Calculated properties

When ZrMn3CoCu (space group R3m) is calculated with DFT (PBEsol), the heat of formation is -0.03 eV/atom.
We ran hybrid DFT (HSE06) on ZrCu2Pb2 (space group I4/mmm) (on the lattice of ZrCu2Ge2) and found that its lowest zone-center optical phonon frequency (negative if imaginary) is -61.02 1/cm.
When FeRe2MnB4 (space group Pm) is calculated with hybrid DFT (HSE06), the net spin moment is 0.85 μB per atom.
When SrRbCO3F (space group P-6m2) (-1% (10-10) biaxial strain) is calculated with DFT (r2SCAN), the strain energy per atom is 1.084 meV atom⁻¹ and the mean biaxial stress (tension positive) is -1.073 GPa.
When YCd2NbO6 (space group R3) is calculated with DFT (PBEsol), the hole effective mass mh* harmonically averaged over directions is 2.248 m_e, the modulus of rigidity (Hill average) is 57.76 GPa, the Hill Young's modulus EH is 154.2 GPa, the elastic constant C11 is 262.6 GPa and the elastic constant C12 is 140.2 GPa.
We ran HSE06+D3 on AlSCl (space group P3m1) (uniaxially strained by +1% along [1-100]) and found that its average transverse strain is -0.249 %.
We ran HSE03 on V2HfO4 (space group I4_1/amd) and found that its mean atomic volume is 10.4 Å^3/atom.
When In4Co2Fe (space group I4/mmm) is calculated with PBEsol+SOC (remark: doubtful), the electronic density of states near the Fermi level (within about 0.4 eV) is 0.765 states/eV per atom, the maximum atom-resolved spin moment is 1.858 Bohr magnetons and the magnitude of the largest atomic orbital magnetic moment is 0.089 Bohr magnetons.
We ran TASK on InGa2AlSbP3 (space group Pm) (remark: doubtful) and found that its average electron effective mass is 0.18 m_e.
We ran HSE06+BSE on BeO (space group P4_2/mnm) (+2.4% (001) biaxial strain) and found that its binding energy of the lowest Q = 0 exciton is 0.717 eV and its n at 589 nm including e–h interaction is 1.758. Experimentally, unstrained BeO (phase not stated) has a refractive index of 1.73 (at 589 nm, single value). Experimentally, unstrained BeO (wurtzite, P63mc) has an exciton binding energy of 175 meV.
When V4Cu2CN (space group P-3m1) is calculated with hybrid DFT (HSE06), the electronic density of states near the Fermi level (within about 0.2 eV) is 0.571 states/eV per atom.
We ran hybrid DFT (HSE06) on Mg2TeO5 (space group Cmcm) and found that its calculated smallest valence-to-conduction band gap at the same k-point is 4.108 eV.